gas-phase dissociation Si(OMe)3(Me-amd) → Si(OMe)3 + Me-amd, Me-amd: N,N'-dimethylacetamidinato / r2SCAN-D4//ωB97X-D3(BJ) (remark: not checked against measurements) / ΔE_diss(0 K) 4.03 eV
WCl5(NiPr2) → WCl4(NiPr2) + Cl (gas phase) / B2GP-PLYP-D3(BJ)//ωB97X-D3(BJ) (remark: not checked against measurements) / ΔE_diss(0 K) 2.12 eV
the gas-phase dissociation Nb(iPr)Cl4 → Nb(iPr)Cl3 + Cl / ωB97M-V//ωB97X-D3(BJ) (remark: not checked against measurements) / ΔE_diss(0 K) 3.03 eV
gas-phase dissociation ZrH(iPr)3 → Zr(iPr)3 + H / B2GP-PLYP-D3(BJ)//ωB97X-D3(BJ) (remark: not checked against measurements) / ΔE_diss(0 K) 3.25 eV
gas-phase dissociation Ru(acac)2(cod) → Ru(acac)2 + cod, acac: acetylacetonato, cod: 1,5-cyclooctadiene / r2SCAN-D4//ωB97X-D3(BJ) (remark: not checked against measurements) / ΔE_diss(0 K) 2.43 eV
the gas-phase dissociation TiH(vinyl)3 → Ti(vinyl)3 + H / B2GP-PLYP-D3(BJ)//ωB97X-D3(BJ) (remark: not checked against measurements) / ΔE_diss(0 K) 2.60 eV
gas-phase dissociation Fe(CO)3(thf) → Fe(CO)2(thf) + CO, thf: tetrahydrofuran / ωB97M-V//ωB97X-D3(BJ) (remark: not checked against measurements; spin-contaminated) / ΔE_diss(0 K) 1.29 eV
the gas-phase dissociation Nb(iPr)F4 → Nb(iPr)F3 + F / B2GP-PLYP-D3(BJ)//ωB97X-D3(BJ) (remark: not checked against measurements) / ΔE_diss(0 K) 5.40 eV
gas-phase dissociation Co(acac)(C2H4) → Co(acac) + C2H4, acac: acetylacetonato / PBE0-D3(BJ)//ωB97X-D3(BJ) (remark: not checked against measurements) / ΔE_diss(0 K) 1.78 eV
gas-phase dissociation MnCp(CO)2(PF3) → MnCp(CO)2 + PF3 / PBE0-D3(BJ)//ωB97X-D3(BJ) (remark: not checked against measurements; the double hybrid and the other functionals disagree; a ground state's spin is unsure) / ΔE_diss(0 K) 1.94 eV
gas-phase dissociation TaCl4(NHMe) → TaCl4 + NHMe / CCSD(T)//ωB97X-D3(BJ) (remark: not checked against measurements) / ΔE_diss(0 K) 3.53 eV
gas-phase dissociation YH(NMe2)2 → YH(NMe2) + NMe2 / CCSD(T)//ωB97X-D3(BJ) (remark: not checked against measurements) / ΔE_diss(0 K) 3.78 eV
gas-phase dissociation WCl4(OiPr)2 → WCl3(OiPr)2 + Cl / r2SCAN-D4//ωB97X-D3(BJ) (remark: not checked against measurements) / ΔE_diss(0 K) 2.93 eV
gas-phase dissociation SbCl3(NHMe2) → SbCl3 + HNMe2 / CCSD(T)//ωB97X-D3(BJ) (remark: not checked against measurements) / ΔE_diss(0 K) 0.61 eV
gas-phase dissociation Hf(OMe)4(py) → Hf(OMe)3(py) + OCH3, py: pyridine / B2GP-PLYP-D3(BJ)//ωB97X-D3(BJ) (remark: not checked against measurements) / ΔE_diss(0 K) 4.50 eV
the gas-phase dissociation GaMe3(thf) → GaMe3 + THF, thf: tetrahydrofuran / ωB97M-V//ωB97X-D3(BJ) (remark: not checked against measurements) / ΔE_diss(0 K) 0.63 eV
the gas-phase dissociation TeCl(NEt2) → Te(NEt2) + Cl / CCSD(T)//ωB97X-D3(BJ) (remark: not checked against measurements) / ΔE_diss(0 K) 2.72 eV
gas-phase dissociation Ni(EtCp)H → Ni(EtCp) + H / CCSD(T)//ωB97X-D3(BJ) (remark: not checked against measurements) / ΔE_diss(0 K) 2.83 eV
gas-phase dissociation Mg(NH2)(OtBu) → Mg(OtBu) + NH2 / CCSD(T)//ωB97X-D3(BJ) (remark: not checked against measurements) / ΔE_diss(0 K) 3.58 eV
the gas-phase dissociation Cr(CO)4(OH2) → Cr(CO)3(OH2) + CO / ωB97M-V//ωB97X-D3(BJ) (remark: not checked against measurements) / ΔE_diss(0 K) 1.39 eV
gas-phase dissociation TeMe(NHtBu) → Te(NHtBu) + CH3 / r2SCAN-D4//ωB97X-D3(BJ) (remark: not checked against measurements) / ΔE_diss(0 K) 1.92 eV
gas-phase dissociation Sn(dmae)2 → Sn(dmae) + dmae, dmae: 2-dimethylaminoethoxo / r2SCAN-D4//ωB97X-D3(BJ) (remark: not checked against measurements) / ΔE_diss(0 K) 3.67 eV
gas-phase dissociation VPhCl3 → VCl3 + Ph / PBE0-D3(BJ)//ωB97X-D3(BJ) (remark: not checked against measurements) / ΔE_diss(0 K) 2.16 eV
the gas-phase dissociation P(SMe)3 → P(SMe)2 + SMe / CCSD(T)//ωB97X-D3(BJ) (remark: not checked against measurements) / ΔE_diss(0 K) 2.62 eV